First-principles data

PBEsol0 predicts that ScSeF in C2/m (+2.25% biaxial strain in the (001) plane) has a calculated band gap of 3.42 eV.
r²SCAN+rVV10 gives hexagonal V-Ru-Ni compound VRuNi in P-6m2 a density of states within about 0.2 eV of the Fermi level of 0.892 states/eV per atom and a mean Fermi velocity of 3.076 10⁵ m/s.
HSE06 hybrid DFT gives tetragonal Be2SnSiAs4 in I-4 ((110) in-plane biaxial strain of -1.6%) a calculated band gap of 1.20 eV.
DFT (PBEsol) predicts that L11 PtCu ((11-20) in-plane biaxial strain of +1.5%) has a volume of 13.7 Å³/atom.